Q: What does ωB97M-V//r2SCAN+rVV10 with a CCSD(T) cluster correction give for the ligand transfer F* + PCl3 → Cl* + PFCl2, which hands Cl to a top Si atom (originally bonded to 3 O and 1 F) on α-cristobalite SiO₂(101) with an F coverage of 4.9 nm⁻² (1.63 nm^2 surface supercell) (remark: r2SCAN+rVV10 missed its lab check on barriers)?
A: The barrier height measured from the adsorbed state is 2.46 eV, the energy of the TS referenced to the separated reactants is 2.11 eV, the activation energy of the reverse reaction, measured from the adsorbed products is 2.09 eV and the overall activation energy with desorption included, taken as the largest climb from any state to a later one is 2.46 eV.